DFT results

Formula & Functional & Result \\
\hline
Ba/N-terminated diamond (110) metal-semiconductor junction & r2SCAN & interfacial energy γ 4.10 J/m2 \\
Pbcn W2C(101) on P-3m1 La2O2S(0001) & r2SCAN+rVV10 & shortest nearest-neighbour distance across the interface 2.00 angstrom; interface dipole Δ 2.01 eV \\